DFT results

DFT-r2SCAN run on FeRh4CuIn2 in No. 123, neutral vacancy on the Fe sublattice (VFe), Fe-rich (remark: ends as Rh on Fe's site beside a vacancy of Rh) finished: defect formation energy = 1.89 eV